Calculated properties

Zr2CuSi4 (space group #63) (crystal structure from r2SCAN, cell edges c, a, b in order of increasing length) was studied in HSE06, where its areal ballistic conductance for transport normal to the (111) plane equals 0.335 ×10¹⁵ S/m².

Within RPBE, Zr2Si (space group #140) (remark: not checked against measurements) is found to have an areal ballistic conductance for transport normal to the (001) plane of 0.551 ×10¹⁵ S/m², an areal ballistic conductance for transport normal to the (100) plane of 0.309 ×10¹⁵ S/m², an areal ballistic conductance for transport normal to the (110) plane of 0.302 ×10¹⁵ S/m², an areal ballistic conductance for transport normal to the (101) plane of 0.484 ×10¹⁵ S/m², an areal ballistic conductance for transport normal to the (111) plane of 0.444 ×10¹⁵ S/m² and a mean ballistic G/A, averaged over all planes of 0.408 ×10¹⁵ S/m².

Within PBEsol, LuIr3B2 (space group P6/mmm) (remark: not checked against measurements; the lattice has imaginary phonons at 295 K in one or more functionals) is found to have an areal ballistic conductance for transport normal to the (0001) plane of 0.728 ×10¹⁵ S/m², an areal ballistic conductance for transport normal to the (10-10) plane of 0.330 ×10¹⁵ S/m², an areal ballistic conductance for transport normal to the (11-20) plane of 0.332 ×10¹⁵ S/m², an areal ballistic conductance for transport normal to the (10-11) plane of 0.653 ×10¹⁵ S/m² and a mean ballistic G/A, averaged over all planes of 0.502 ×10¹⁵ S/m².

A15 Mo3Sn (space group Pm-3n) (r2SCAN structure) was studied in r²SCAN, where its areal ballistic conductance for transport normal to the (001) plane equals 0.775 ×10¹⁵ S/m², its areal ballistic conductance for transport normal to the (110) plane equals 0.754 ×10¹⁵ S/m² and its areal ballistic conductance for transport normal to the (111) plane equals 0.754 ×10¹⁵ S/m².

D019 Mg3Sn (relaxed using the r2SCAN functional) was studied in PBEsol, where its areal ballistic conductance for transport normal to the (0001) plane equals 0.756 ×10¹⁵ S/m², its areal ballistic conductance for transport normal to the (10-10) plane equals 0.660 ×10¹⁵ S/m², its areal ballistic conductance for transport normal to the (11-20) plane equals 0.670 ×10¹⁵ S/m² and its areal ballistic conductance for transport normal to the (10-11) plane equals 0.721 ×10¹⁵ S/m².

Within PBEsol, BaPb (space group #63) (crystal structure from r2SCAN, cell edges c, a, b in order of increasing length) is found to have an areal ballistic conductance for transport normal to the (111) plane of 0.178 ×10¹⁵ S/m².

Within r²SCAN + spin-orbit coupling, CsAgCl3 (space group #139) (relaxed using the r2SCAN functional) (remark: without dispersion, so weakly bound layers or chains may lie too far apart) is found to have an areal ballistic conductance for transport normal to the (001) plane of 0.0596 ×10¹⁵ S/m², an areal ballistic conductance for transport normal to the (100) plane of 0.127 ×10¹⁵ S/m², an areal ballistic conductance for transport normal to the (110) plane of 0.121 ×10¹⁵ S/m², an areal ballistic conductance for transport normal to the (101) plane of 0.117 ×10¹⁵ S/m² and an areal ballistic conductance for transport normal to the (111) plane of 0.120 ×10¹⁵ S/m².

Within LAK, ScRhSi (space group #62) (DFT-r2SCAN optimised structure, b_0 < a_0 < c_0) is found to have an areal ballistic conductance for transport normal to the (001) plane of 0.254 ×10¹⁵ S/m², an areal ballistic conductance for transport normal to the (100) plane of 0.223 ×10¹⁵ S/m², an areal ballistic conductance for transport normal to the (010) plane of 0.345 ×10¹⁵ S/m², an areal ballistic conductance for transport normal to the (110) plane of 0.319 ×10¹⁵ S/m², an areal ballistic conductance for transport normal to the (101) plane of 0.265 ×10¹⁵ S/m² and an areal ballistic conductance for transport normal to the (011) plane of 0.338 ×10¹⁵ S/m².

B20 RhSi (space group #198) was studied in r²SCAN + spin-orbit coupling (remark: not checked against measurements), where its areal ballistic conductance for transport normal to the (001) plane equals 0.0930 ×10¹⁵ S/m², its areal ballistic conductance for transport normal to the (110) plane equals 0.0961 ×10¹⁵ S/m², its areal ballistic conductance for transport normal to the (111) plane equals 0.0978 ×10¹⁵ S/m² and its mean ballistic G/A, averaged over all planes equals 0.0960 ×10¹⁵ S/m².

Within LAK, Ti2ReB2 (space group P4/mbm) (r2SCAN structure) is found to have an areal ballistic conductance for transport normal to the (001) plane of 0.585 ×10¹⁵ S/m², an areal ballistic conductance for transport normal to the (100) plane of 0.325 ×10¹⁵ S/m², an areal ballistic conductance for transport normal to the (110) plane of 0.308 ×10¹⁵ S/m², an areal ballistic conductance for transport normal to the (101) plane of 0.525 ×10¹⁵ S/m² and an areal ballistic conductance for transport normal to the (111) plane of 0.482 ×10¹⁵ S/m².

Within LAK, HfIrSn (space group #189) (relaxed using the r2SCAN functional) is found to have an areal ballistic conductance for transport normal to the (0001) plane of 0.399 ×10¹⁵ S/m², an areal ballistic conductance for transport normal to the (10-10) plane of 0.0514 ×10¹⁵ S/m², an areal ballistic conductance for transport normal to the (11-20) plane of 0.0515 ×10¹⁵ S/m² and an areal ballistic conductance for transport normal to the (10-11) plane of 0.345 ×10¹⁵ S/m².

Nb3B3C (space group #63) (crystal structure from r2SCAN, cell edges c, a, b in order of increasing length) was studied in r²SCAN, where its areal ballistic conductance for transport normal to the (001) plane equals 0.514 ×10¹⁵ S/m², its areal ballistic conductance for transport normal to the (100) plane equals 0.546 ×10¹⁵ S/m², its areal ballistic conductance for transport normal to the (010) plane equals 0.217 ×10¹⁵ S/m², its areal ballistic conductance for transport normal to the (110) plane equals 0.543 ×10¹⁵ S/m², its areal ballistic conductance for transport normal to the (101) plane equals 0.511 ×10¹⁵ S/m² and its areal ballistic conductance for transport normal to the (011) plane equals 0.512 ×10¹⁵ S/m².

Heusler CuAuZn2 (space group #225) (relaxed using the r2SCAN functional) was studied in r²SCAN (remark: the lattice has imaginary phonons at 295 K in one or more functionals), where its areal ballistic conductance for transport normal to the (001) plane equals 0.935 ×10¹⁵ S/m², its areal ballistic conductance for transport normal to the (110) plane equals 0.916 ×10¹⁵ S/m² and its areal ballistic conductance for transport normal to the (111) plane equals 0.953 ×10¹⁵ S/m².

LaIr2Ge2 (space group #129) (relaxed using the r2SCAN functional) was studied in PBEsol, where its areal ballistic conductance for transport normal to the (001) plane equals 0.202 ×10¹⁵ S/m², its areal ballistic conductance for transport normal to the (100) plane equals 0.559 ×10¹⁵ S/m², its areal ballistic conductance for transport normal to the (110) plane equals 0.545 ×10¹⁵ S/m², its areal ballistic conductance for transport normal to the (101) plane equals 0.531 ×10¹⁵ S/m² and its areal ballistic conductance for transport normal to the (111) plane equals 0.530 ×10¹⁵ S/m².

β-brass (CuZn) (space group #221) was studied in HSE06 (remark: not checked against measurements), where its areal ballistic conductance for transport normal to the (001) plane equals 1.04 ×10¹⁵ S/m², its areal ballistic conductance for transport normal to the (110) plane equals 1.03 ×10¹⁵ S/m², its areal ballistic conductance for transport normal to the (111) plane equals 1.09 ×10¹⁵ S/m² and its mean ballistic G/A, averaged over all planes equals 1.05 ×10¹⁵ S/m².

AuCd3 (space group #185) (relaxed using the r2SCAN functional) was studied in r²SCAN + spin-orbit coupling, where its areal ballistic conductance for transport normal to the (0001) plane equals 0.390 ×10¹⁵ S/m², its areal ballistic conductance for transport normal to the (10-10) plane equals 0.448 ×10¹⁵ S/m², its areal ballistic conductance for transport normal to the (11-20) plane equals 0.460 ×10¹⁵ S/m² and its areal ballistic conductance for transport normal to the (10-11) plane equals 0.448 ×10¹⁵ S/m².

Within PBEsol, cubic ZrN (remark: not checked against measurements) is found to have an areal ballistic conductance for transport normal to the (001) plane of 1.07 ×10¹⁵ S/m², an areal ballistic conductance for transport normal to the (110) plane of 1.15 ×10¹⁵ S/m², an areal ballistic conductance for transport normal to the (111) plane of 1.19 ×10¹⁵ S/m² and a mean ballistic G/A, averaged over all planes of 1.14 ×10¹⁵ S/m².

Within LAK, CdPd3O4 (space group Pm-3n) (r2SCAN structure) (remark: it has a gap, or nearly one, in some functional, so may be no metal) is found to have an areal ballistic conductance for transport normal to the (001) plane of 0.0577 ×10¹⁵ S/m², an areal ballistic conductance for transport normal to the (110) plane of 0.0599 ×10¹⁵ S/m² and an areal ballistic conductance for transport normal to the (111) plane of 0.0604 ×10¹⁵ S/m².

SnMo6Se8 (space group R-3) (r2SCAN structure) was studied in HSE06, where its areal ballistic conductance for transport normal to the (0001) plane equals 0.124 ×10¹⁵ S/m², its areal ballistic conductance for transport normal to the (10-10) plane equals 0.101 ×10¹⁵ S/m², its areal ballistic conductance for transport normal to the (11-20) plane equals 0.101 ×10¹⁵ S/m² and its areal ballistic conductance for transport normal to the (10-11) plane equals 0.110 ×10¹⁵ S/m².

Within HSE06, 6H-CaAlSi (relaxed using the r2SCAN functional) is found to have an areal ballistic conductance for transport normal to the (0001) plane of 0.168 ×10¹⁵ S/m², an areal ballistic conductance for transport normal to the (10-10) plane of 0.372 ×10¹⁵ S/m², an areal ballistic conductance for transport normal to the (11-20) plane of 0.370 ×10¹⁵ S/m² and an areal ballistic conductance for transport normal to the (10-11) plane of 0.370 ×10¹⁵ S/m².

NbIr (space group #123) (relaxed using the r2SCAN functional) was studied in HSE06 (remark: the lattice has imaginary phonons at 295 K in one or more functionals), where its areal ballistic conductance for transport normal to the (001) plane equals 1.09 ×10¹⁵ S/m², its areal ballistic conductance for transport normal to the (100) plane equals 1.16 ×10¹⁵ S/m², its areal ballistic conductance for transport normal to the (110) plane equals 1.29 ×10¹⁵ S/m², its areal ballistic conductance for transport normal to the (101) plane equals 1.25 ×10¹⁵ S/m² and its areal ballistic conductance for transport normal to the (111) plane equals 1.30 ×10¹⁵ S/m².

Within r²SCAN, HfRhGe (space group Pnma) (r2SCAN structure, axes b < a < c) is found to have an areal ballistic conductance for transport normal to the (001) plane of 0.487 ×10¹⁵ S/m², an areal ballistic conductance for transport normal to the (100) plane of 0.379 ×10¹⁵ S/m², an areal ballistic conductance for transport normal to the (010) plane of 0.467 ×10¹⁵ S/m², an areal ballistic conductance for transport normal to the (110) plane of 0.448 ×10¹⁵ S/m², an areal ballistic conductance for transport normal to the (101) plane of 0.442 ×10¹⁵ S/m² and an areal ballistic conductance for transport normal to the (011) plane of 0.485 ×10¹⁵ S/m².

RbCu4Se3 (space group P4/mmm) (r2SCAN structure) was studied in r²SCAN, where its areal ballistic conductance for transport normal to the (001) plane equals 0.0841 ×10¹⁵ S/m², its areal ballistic conductance for transport normal to the (100) plane equals 0.277 ×10¹⁵ S/m², its areal ballistic conductance for transport normal to the (110) plane equals 0.261 ×10¹⁵ S/m², its areal ballistic conductance for transport normal to the (101) plane equals 0.264 ×10¹⁵ S/m² and its areal ballistic conductance for transport normal to the (111) plane equals 0.255 ×10¹⁵ S/m².

Within r²SCAN, CrB-type ScSi (space group Cmcm) (r2SCAN structure, axes c < a < b) is found to have an areal ballistic conductance for transport normal to the (111) plane of 0.609 ×10¹⁵ S/m².

Mo2N (space group I41/amd) (r2SCAN structure) was studied in PBEsol (remark: the lattice has imaginary phonons at 295 K in one or more functionals), where its areal ballistic conductance for transport normal to the (001) plane equals 0.872 ×10¹⁵ S/m², its areal ballistic conductance for transport normal to the (100) plane equals 0.958 ×10¹⁵ S/m², its areal ballistic conductance for transport normal to the (110) plane equals 0.950 ×10¹⁵ S/m², its areal ballistic conductance for transport normal to the (101) plane equals 0.945 ×10¹⁵ S/m² and its areal ballistic conductance for transport normal to the (111) plane equals 0.950 ×10¹⁵ S/m².

Nb4N5 (space group #87) (relaxed using the r2SCAN functional) was studied in PBEsol, where its areal ballistic conductance for transport normal to the (001) plane equals 0.771 ×10¹⁵ S/m², its areal ballistic conductance for transport normal to the (100) plane equals 0.279 ×10¹⁵ S/m², its areal ballistic conductance for transport normal to the (110) plane equals 0.295 ×10¹⁵ S/m², its areal ballistic conductance for transport normal to the (101) plane equals 0.705 ×10¹⁵ S/m² and its areal ballistic conductance for transport normal to the (111) plane equals 0.657 ×10¹⁵ S/m².

hexagonal close-packed Zn (relaxed using the r2SCAN functional) was studied in r²SCAN, where its areal ballistic conductance for transport normal to the (0001) plane equals 0.836 ×10¹⁵ S/m², its areal ballistic conductance for transport normal to the (10-10) plane equals 0.710 ×10¹⁵ S/m², its areal ballistic conductance for transport normal to the (11-20) plane equals 0.758 ×10¹⁵ S/m² and its areal ballistic conductance for transport normal to the (10-11) plane equals 0.767 ×10¹⁵ S/m².

Within PBEsol, HfNi4As2 (space group #136) (relaxed using the r2SCAN functional) is found to have an areal ballistic conductance for transport normal to the (001) plane of 0.734 ×10¹⁵ S/m², an areal ballistic conductance for transport normal to the (100) plane of 0.557 ×10¹⁵ S/m², an areal ballistic conductance for transport normal to the (110) plane of 0.556 ×10¹⁵ S/m², an areal ballistic conductance for transport normal to the (101) plane of 0.697 ×10¹⁵ S/m² and an areal ballistic conductance for transport normal to the (111) plane of 0.668 ×10¹⁵ S/m².

W3CoB3 (space group Cmcm) (r2SCAN structure, axes a < b < c) was studied in PBEsol, where its areal ballistic conductance for transport normal to the (001) plane equals 0.515 ×10¹⁵ S/m², its areal ballistic conductance for transport normal to the (100) plane equals 0.434 ×10¹⁵ S/m², its areal ballistic conductance for transport normal to the (010) plane equals 0.347 ×10¹⁵ S/m², its areal ballistic conductance for transport normal to the (110) plane equals 0.429 ×10¹⁵ S/m², its areal ballistic conductance for transport normal to the (101) plane equals 0.444 ×10¹⁵ S/m² and its areal ballistic conductance for transport normal to the (011) plane equals 0.429 ×10¹⁵ S/m².

RhAs (space group Pnma) (r2SCAN structure, axes b < a < c) was studied in LAK, where its areal ballistic conductance for transport normal to the (001) plane equals 0.430 ×10¹⁵ S/m², its areal ballistic conductance for transport normal to the (100) plane equals 0.280 ×10¹⁵ S/m², its areal ballistic conductance for transport normal to the (010) plane equals 0.361 ×10¹⁵ S/m², its areal ballistic conductance for transport normal to the (110) plane equals 0.348 ×10¹⁵ S/m², its areal ballistic conductance for transport normal to the (101) plane equals 0.365 ×10¹⁵ S/m² and its areal ballistic conductance for transport normal to the (011) plane equals 0.392 ×10¹⁵ S/m².

NaPd3O4 (space group #223) (relaxed using the r2SCAN functional) was studied in HSE06, where its areal ballistic conductance for transport normal to the (001) plane equals 0.294 ×10¹⁵ S/m², its areal ballistic conductance for transport normal to the (110) plane equals 0.336 ×10¹⁵ S/m² and its areal ballistic conductance for transport normal to the (111) plane equals 0.363 ×10¹⁵ S/m².

Within HSE06, RbIn4 (space group #139) (relaxed using the r2SCAN functional) is found to have an areal ballistic conductance for transport normal to the (001) plane of 0.175 ×10¹⁵ S/m², an areal ballistic conductance for transport normal to the (100) plane of 0.401 ×10¹⁵ S/m², an areal ballistic conductance for transport normal to the (110) plane of 0.378 ×10¹⁵ S/m², an areal ballistic conductance for transport normal to the (101) plane of 0.380 ×10¹⁵ S/m² and an areal ballistic conductance for transport normal to the (111) plane of 0.367 ×10¹⁵ S/m².